Relaxed structures from a DFT study of interstitial Cu at the As core of the 90° Shockley partial in AlAs (F-43m)

They can include metastable forms and reference structures, such as a clean host or a free molecule. Learned potentials proposed many of the starting structures, and made any amorphous part.

The defect in the dipole's cell (Al288As288Cu, charge +1), relaxed in r2SCAN:
577
Lattice="19.6482 -19.728 0.0167 22.0094 19.728 -0.0284 0 0 16.0645" pbc="T T T"
As 20.441 -16.866 0.021
Al 22.733 -16.033 0.023
As 15.684 -13.573 0.018
As 22.628 -13.575 0.01
Al 18.006 -12.748 0.016
As 10.987 -10.294 0.025
As 17.974 -10.282 0.006
Al 29.479 -6.277 0.004
Al 8.617 -6.143 0.017
As 29.494 -3.854 -0.005
As 36.273 -3.771 0.001
As 8.537 -3.674 0.02
Al 3.825 -2.876 0.018
As 31.269 -0.576 0.048
Al 1.133 0.409 0.026
As 35.48 2.822 0.016
Al 37.802 3.69 0.002
As 30.653 6.086 0.022
As 16.737 6.197 -0.009
As 23.633 6.163 -0.013
Al 32.991 6.937 0.011
Al 19.044 7.003 -0.014
Al 25.97 6.971 -0.007
As 26.002 9.438 -0.005
As 19.062 9.452 -0.006
Al 14.452 10.254 0.012
Al 21.366 10.28 -0.011
Al 28.33 10.262 0.008
As 14.419 12.699 0.047
As 21.326 12.738 -0.009
As 28.307 12.734 -0.005
Al 16.714 13.514 -0.008
Al 23.635 13.558 -0.011
As 23.526 16.017 -0.017
Al 18.888 16.84 -0.018
Al 31.747 -2.965 0.098
As 3.475 -0.427 0.086
Al 8 0.426 0.064
Al 30.647 3.593 0.055
Al 14.059 0.636 0.152
Cu 33.07 -0.366 1.384
Al 11.523 0.644 1.528
As 12.248 -3.616 1.868
Al 24.354 0.413 1.912
As 10.963 2.981 1.934
As 16.986 -16.858 2.033
Al 19.295 -16.029 2.032
As 19.177 -13.57 2.022
As 26.068 -13.524 1.991
Al 14.476 -12.79 2.027
Al 21.483 -12.748 2.017
As 14.472 -10.302 2.016
As 21.443 -10.289 2.008
As 28.34 -10.263 1.986
Al 16.806 -9.469 2.015
Al 23.746 -9.459 2.005
Al 30.657 -9.497 1.997
Al 9.824 -9.432 2.033
As 30.65 -7.068 1.994
As 16.848 -6.995 2.013
As 23.765 -7.004 1.999
As 9.836 -6.934 2.023
Al 19.185 -6.176 2.004
Al 26.072 -6.198 1.994
Al 12.183 -6.108 1.956
As 5.046 -3.681 2.032
As 19.315 -3.71 2.003
As 26.147 -3.742 1.988
Al 28.45 -2.954 1.995
Al 35.205 -2.961 2.049
Al 14.671 -2.862 1.97
Al 21.657 -2.871 1.986
As 28.67 -0.487 2.008
As 15.177 -0.432 2.033
As 21.993 -0.42 1.968
Al 17.494 0.422 1.987
Al 39.368 0.418 1.997
As 4.237 2.862 2.009
As 17.748 2.873 1.99
As 24.687 2.863 1.976
Al 34.211 3.528 2.038
Al 27.067 3.648 1.979
Al 20.065 3.707 1.987
Al 6.487 3.761 1.973
Al 13.235 3.829 1.99
As 34.151 6.042 2.012
As 27.14 6.124 1.994
As 20.171 6.163 1.993
As 13.294 6.251 1.994
Al 29.489 6.931 2.033
Al 8.708 7.031 1.953
Al 15.604 7.013 2
Al 22.487 6.996 1.993
As 29.512 9.423 2.014
As 15.608 9.452 2.011
As 22.521 9.456 1.998
Al 17.91 10.266 2.001
Al 24.841 10.28 1.999
As 17.869 12.715 2.004
As 24.816 12.746 1.999
Al 20.16 13.553 1.999
Al 27.136 13.58 2.004
As 20.048 16.009 1.994
Al 22.338 16.842 1.991
As 22.045 19.299 2.003
Al 32.92 -6.187 2.068
As 32.883 -3.719 2.136
Al 7.366 -2.807 2.06
As 35.187 -0.545 2.051
Al 4.677 0.421 2.064
As 31.76 2.743 2.117
As 7.073 -0.351 2.183
Al 30.961 0.377 2.371
As 11.814 -0.429 3.731
Al 11.175 -2.818 3.931
As 20.456 -16.862 4.04
Al 22.751 -16.031 4.038
As 15.693 -13.564 4.033
As 22.635 -13.575 4.025
Al 18.014 -12.745 4.028
Al 24.926 -12.741 4.015
As 10.988 -10.3 4.034
As 17.979 -10.283 4.02
As 24.884 -10.292 4.009
Al 20.298 -9.464 4.016
Al 27.184 -9.488 3.997
Al 13.312 -9.434 4.015
As 27.18 -7.052 3.998
As 20.33 -7.003 4.01
As 13.334 -6.939 3.993
Al 29.497 -6.329 3.999
Al 22.644 -6.172 4.005
Al 15.689 -6.147 4.015
Al 8.68 -6.043 4.034
As 29.493 -3.916 3.975
As 15.788 -3.669 4.017
As 22.756 -3.714 4
As 8.71 -3.519 4.041
Al 3.809 -2.881 4.032
Al 18.172 -2.871 4.004
Al 25.073 -2.891 3.996
As 3.505 -0.424 4.041
As 18.52 -0.42 4.033
As 25.31 -0.434 3.988
As 38.331 -0.418 4.045
Al 1.171 0.415 4.024
Al 14.081 0.426 4.033
Al 20.878 0.42 3.992
Al 27.601 0.409 3.957
Al 36.021 0.453 4.049
As 28.199 2.823 4.024
As 14.327 2.882 3.965
As 21.189 2.87 3.993
As 35.496 2.865 4.046
As 7.562 3.008 4.007
Al 16.628 3.71 3.993
Al 23.53 3.702 3.983
Al 37.822 3.705 4.012
Al 9.84 3.819 3.974
As 16.72 6.162 4.003
As 23.641 6.166 3.995
As 9.856 6.252 3.955
Al 32.99 6.93 4.017
Al 12.152 7.042 3.997
Al 19.029 6.983 4
Al 25.977 6.985 3.995
As 19.054 9.435 4.004
As 12.151 9.47 4.001
As 26.02 9.46 4.003
Al 14.457 10.257 4.014
Al 21.359 10.27 4.005
Al 28.352 10.298 4.012
As 14.434 12.697 4.033
As 21.321 12.728 4.006
As 28.359 12.789 4.006
Al 16.732 13.503 4.029
Al 23.629 13.552 4.005
As 23.516 16.011 4.002
Al 18.914 16.845 4.016
As 36.313 -3.786 4.058
Al 30.628 3.592 4.118
As 30.645 6.082 4.067
Al 31.704 -3.003 4.188
Al 8.049 0.614 4.284
As 31.166 -0.601 4.737
Al 10.371 0.64 5.379
As 28.866 -0.626 5.771
As 10.978 2.959 5.937
As 19.177 -13.567 6.04
As 26.066 -13.522 6.039
Al 14.516 -12.738 6.038
Al 21.485 -12.747 6.034
As 14.49 -10.266 6.022
As 21.444 -10.288 6.026
As 28.339 -10.266 6.008
Al 16.821 -9.454 6.026
Al 23.748 -9.459 6.015
Al 30.648 -9.486 6.028
Al 9.825 -9.432 6.04
As 30.644 -7.054 6.028
As 16.857 -6.988 6.014
As 23.768 -7.007 6.012
As 9.838 -6.934 6.038
Al 19.191 -6.173 6.015
Al 26.079 -6.214 6.008
Al 12.183 -6.102 6.019
As 26.151 -3.765 6.002
As 5.021 -3.712 6.032
As 19.314 -3.711 6.006
As 12.243 -3.605 6.018
Al 28.466 -3.043 5.975
Al 21.651 -2.873 6.007
Al 35.148 -2.939 6.03
Al 7.33 -2.832 6.036
Al 14.649 -2.842 6.048
As 34.871 -0.475 5.959
As 21.96 -0.421 6.01
Al 17.384 0.424 6.046
Al 24.277 0.441 5.999
Al 39.435 0.429 6.032
As 4.229 2.868 6.04
As 17.73 2.868 6.005
As 24.658 2.883 6.003
Al 20.057 3.7 6.001
Al 27.021 3.703 5.998
Al 6.488 3.762 6.039
Al 13.249 3.768 5.957
As 13.291 6.205 5.989
As 20.165 6.158 6.008
As 27.122 6.165 6.015
As 34.2 6.154 6.032
Al 8.71 7.024 5.977
Al 15.594 7.002 6.006
Al 22.484 6.987 6.004
Al 29.472 6.966 6.046
As 15.604 9.445 6.02
As 22.517 9.447 6.012
As 29.506 9.448 6.027
Al 17.913 10.244 6.017
Al 24.837 10.267 6.012
As 17.885 12.687 6.025
As 24.806 12.73 6.012
Al 20.171 13.546 6.019
Al 27.125 13.557 6.01
As 20.069 16.003 6.021
Al 22.357 16.844 6.021
As 22.113 19.307 6.032
As 16.988 -16.854 6.056
Al 19.299 -16.026 6.051
Al 32.945 -6.27 6.071
As 32.912 -3.833 6.126
As 6.816 -0.421 6.143
As 14.993 -0.383 6.14
Al 4.524 0.411 6.095
As 31.96 2.827 6.142
Al 34.299 3.69 6.062
Al 32.625 0.443 6.415
As 10.363 -0.399 7.696
Al 10.862 -2.827 7.946
As 25.504 -0.418 7.925
Al 27.892 0.42 7.861
Al 35.976 0.379 7.943
Al 9.873 3.796 7.943
As 22.639 -13.564 8.044
Al 18.009 -12.744 8.048
Al 24.921 -12.697 8.032
As 17.976 -10.278 8.038
As 24.897 -10.251 8.026
Al 13.32 -9.453 8.034
Al 20.298 -9.459 8.033
Al 27.204 -9.449 8.015
As 13.36 -6.975 8.009
As 20.332 -6.995 8.026
As 27.226 -6.999 8.017
Al 15.707 -6.172 8.027
Al 22.651 -6.166 8.02
Al 29.538 -6.215 8.031
Al 8.617 -6.141 8.048
As 29.604 -3.753 8.019
As 36.288 -3.792 8.027
As 15.834 -3.707 8.019
As 22.774 -3.702 8.012
Al 18.194 -2.884 8.02
Al 25.099 -2.867 7.998
As 18.54 -0.435 8.013
As 38.298 -0.437 8.015
Al 20.862 0.426 8.007
As 7.638 2.883 8.021
As 21.179 2.874 8.013
As 28.231 2.857 7.978
As 14.352 3.03 8.008
Al 23.517 3.714 8.011
Al 37.814 3.698 8.039
Al 16.674 3.76 8.014
As 9.856 6.227 7.98
As 16.735 6.2 8.018
As 23.628 6.171 8.02
Al 12.159 7.005 7.998
Al 19.044 7 8.02
Al 25.963 6.983 8.026
Al 32.987 6.954 8.037
As 12.157 9.435 8.005
As 19.062 9.449 8.03
As 25.999 9.447 8.027
Al 14.459 10.236 8.035
Al 21.368 10.275 8.024
Al 28.328 10.268 8.036
As 21.33 12.732 8.029
As 28.307 12.738 8.026
Al 16.725 13.491 8.023
Al 23.64 13.553 8.026
As 23.535 16.012 8.029
Al 18.9 16.827 8.023
As 20.455 -16.86 8.063
Al 22.744 -16.024 8.059
As 15.685 -13.567 8.052
As 10.985 -10.283 8.056
As 8.537 -3.672 8.052
Al 3.833 -2.878 8.058
As 3.499 -0.427 8.137
Al 1.167 0.416 8.094
Al 8.002 0.426 8.096
As 35.491 2.821 8.058
Al 30.636 3.624 8.09
As 30.646 6.108 8.052
As 14.43 12.676 8.069
Al 31.926 -3.019 8.201
Al 14.059 0.636 8.184
As 32.486 -0.615 8.709
Al 11.523 0.643 9.56
As 34.757 -0.616 9.826
As 12.247 -3.613 9.901
As 28.794 -0.479 9.899
Al 24.345 0.425 9.948
As 26.067 -13.524 10.024
Al 21.486 -12.742 10.05
As 14.472 -10.295 10.047
As 21.449 -10.283 10.039
As 28.334 -10.271 10.019
Al 16.807 -9.466 10.047
Al 23.753 -9.451 10.036
Al 30.648 -9.517 10.025
As 30.639 -7.091 10.025
As 16.849 -6.992 10.045
As 23.78 -6.995 10.027
Al 19.186 -6.175 10.035
Al 26.089 -6.185 10.02
Al 12.184 -6.105 9.989
As 19.315 -3.708 10.034
As 26.179 -3.725 10.005
Al 35.149 -3.047 10.048
Al 14.67 -2.861 10.005
Al 21.656 -2.868 10.017
Al 28.49 -2.939 10.011
As 21.989 -0.416 9.999
Al 17.489 0.426 10.026
Al 39.343 0.42 10.04
As 4.242 2.862 10.044
As 17.745 2.877 10.023
As 24.681 2.873 10.007
As 10.962 2.979 9.965
Al 20.063 3.71 10.024
Al 27.056 3.671 10.014
Al 6.49 3.761 10.006
Al 13.235 3.826 10.023
As 27.135 6.141 10.027
As 34.148 6.067 10.038
As 13.294 6.247 10.026
As 20.169 6.164 10.029
Al 8.706 7.025 9.984
Al 15.606 7.006 10.032
Al 22.486 6.996 10.031
As 15.609 9.444 10.044
As 29.509 9.436 10.045
As 22.521 9.455 10.035
Al 17.909 10.262 10.038
Al 24.842 10.278 10.037
As 17.867 12.713 10.045
As 24.819 12.743 10.037
Al 20.161 13.546 10.036
Al 27.14 13.577 10.039
As 20.048 16.002 10.036
Al 22.338 16.841 10.031
As 22.025 19.298 10.045
As 16.995 -16.854 10.066
Al 19.304 -16.022 10.067
As 19.178 -13.565 10.054
Al 14.476 -12.781 10.058
Al 9.823 -9.425 10.066
As 9.836 -6.929 10.055
Al 32.932 -6.311 10.122
As 5.053 -3.684 10.069
Al 7.372 -2.809 10.095
As 15.174 -0.43 10.068
Al 4.695 0.422 10.107
As 31.756 2.779 10.139
Al 34.199 3.566 10.053
Al 29.482 6.95 10.065
As 32.89 -3.884 10.236
As 7.086 -0.352 10.22
Al 31.033 0.409 10.38
As 11.812 -0.429 11.765
Al 27.68 0.4 11.877
Al 24.924 -12.742 12.048
As 24.88 -10.294 12.041
Al 20.295 -9.466 12.046
Al 27.18 -9.492 12.03
Al 13.313 -9.429 12.048
As 27.174 -7.057 12.029
As 20.332 -7.004 12.038
As 13.335 -6.935 12.026
Al 29.491 -6.342 12.03
Al 22.647 -6.17 12.032
Al 15.69 -6.145 12.048
As 29.48 -3.928 12
As 15.79 -3.668 12.05
As 22.766 -3.71 12.021
Al 18.174 -2.87 12.037
Al 25.085 -2.884 12.01
Al 11.176 -2.818 11.966
As 25.369 -0.428 11.985
As 38.131 -0.43 11.983
Al 20.885 0.42 12.03
Al 35.739 0.397 11.988
As 28.207 2.824 12.037
As 35.459 2.845 12.045
As 14.326 2.882 12
As 21.19 2.87 12.028
As 7.563 3.006 12.04
Al 16.627 3.711 12.029
Al 23.532 3.702 12.022
Al 37.801 3.685 12.032
Al 9.841 3.815 12.007
As 9.855 6.247 11.987
As 16.719 6.162 12.039
As 23.642 6.165 12.032
Al 12.151 7.034 12.029
Al 19.027 6.984 12.037
Al 25.978 6.983 12.038
As 19.052 9.437 12.042
As 12.148 9.461 12.032
As 26.021 9.457 12.041
Al 21.358 10.269 12.042
As 21.321 12.727 12.042
As 28.361 12.787 12.042
Al 23.629 13.55 12.04
As 23.518 16.009 12.035
Al 18.878 16.844 12.033
As 20.46 -16.861 12.072
Al 22.754 -16.03 12.071
As 15.679 -13.579 12.061
As 22.633 -13.575 12.058
Al 18.003 -12.753 12.059
As 10.988 -10.292 12.067
As 17.975 -10.289 12.051
Al 8.682 -6.044 12.07
As 36.27 -3.762 12.093
As 8.712 -3.521 12.076
Al 3.811 -2.883 12.065
As 3.503 -0.426 12.071
As 18.524 -0.418 12.067
Al 1.169 0.415 12.051
Al 14.08 0.427 12.068
Al 30.623 3.624 12.141
As 30.642 6.105 12.092
Al 32.989 6.941 12.052
Al 14.462 10.223 12.061
Al 28.353 10.298 12.05
As 14.439 12.652 12.1
Al 16.715 13.512 12.06
Al 31.695 -3.038 12.218
Al 8.054 0.614 12.322
As 31.166 -0.619 12.635
Al 10.374 0.641 13.417
As 28.85 -0.645 13.737
As 28.332 -10.274 14.04
Al 23.74 -9.466 14.046
As 16.859 -6.988 14.045
As 23.756 -7.013 14.042
Al 19.194 -6.173 14.045
Al 26.065 -6.22 14.037
As 26.127 -3.77 14.025
As 19.322 -3.711 14.035
Al 28.445 -3.067 14.004
Al 21.662 -2.874 14.034
As 34.808 -0.469 14.048
As 21.996 -0.424 14.032
Al 24.329 0.426 14.019
Al 39.34 0.415 13.986
As 17.731 2.868 14.04
As 24.669 2.873 14.034
As 10.979 2.96 13.972
Al 20.058 3.698 14.036
Al 27.037 3.675 14.036
Al 13.25 3.77 13.992
As 27.131 6.144 14.049
As 13.29 6.206 14.024
As 20.166 6.157 14.042
Al 8.707 7.018 14.008
Al 15.595 6.998 14.048
Al 22.486 6.985 14.041
As 22.518 9.446 14.046
Al 24.839 10.265 14.048
As 24.807 12.728 14.046
Al 20.161 13.554 14.047
Al 27.126 13.555 14.045
As 20.049 16.014 14.038
Al 22.34 16.849 14.039
As 22.048 19.308 14.017
As 16.969 -16.86 14.07
Al 19.285 -16.035 14.074
As 19.167 -13.575 14.07
As 26.063 -13.527 14.071
Al 21.476 -12.754 14.065
Al 14.515 -12.74 14.07
As 14.491 -10.268 14.053
As 21.436 -10.294 14.057
Al 16.822 -9.455 14.057
Al 30.641 -9.496 14.057
Al 9.827 -9.435 14.077
As 30.625 -7.068 14.064
As 9.839 -6.937 14.073
Al 32.922 -6.274 14.112
Al 12.184 -6.102 14.053
As 5.022 -3.714 14.065
As 12.245 -3.605 14.052
Al 35.094 -2.932 14.086
Al 7.33 -2.834 14.07
Al 14.65 -2.841 14.082
Al 4.523 0.41 14.124
Al 17.388 0.423 14.08
As 31.952 2.848 14.134
As 4.229 2.865 14.072
Al 34.283 3.687 14.082
Al 6.487 3.759 14.072
As 34.202 6.152 14.06
Al 29.476 6.96 14.087
As 15.605 9.439 14.071
As 29.508 9.443 14.064
Al 17.907 10.255 14.051
As 17.873 12.702 14.057
As 32.866 -3.841 14.176
As 6.815 -0.423 14.175
As 14.995 -0.382 14.173
Al 32.534 0.443 14.349
As 10.361 -0.4 15.732
Al 27.964 0.366 15.911
Al 27.182 -9.479 16.047
As 13.361 -6.978 16.041
As 22.771 -3.706 16.045
Al 18.201 -2.886 16.05
Al 25.095 -2.869 16.034
Al 10.861 -2.828 15.979
As 18.553 -0.437 16.04
As 25.532 -0.429 15.963
As 38.317 -0.427 16.016
Al 20.881 0.419 16.03
Al 35.989 0.385 16.032
As 28.25 2.819 16.014
As 21.186 2.869 16.043
As 14.352 3.031 16.042
Al 23.526 3.704 16.042
Al 9.872 3.798 15.976
Al 16.675 3.758 16.049
As 9.856 6.229 16.013
Al 12.158 7.01 16.033
As 12.154 9.441 16.04
Al 24.91 -12.712 16.064
As 24.877 -10.271 16.058
Al 13.32 -9.458 16.067
Al 20.295 -9.462 16.066
As 20.328 -6.998 16.059
As 27.176 -7.042 16.051
Al 15.709 -6.174 16.058
Al 22.647 -6.169 16.053
As 15.839 -3.708 16.05
As 7.638 2.883 16.054
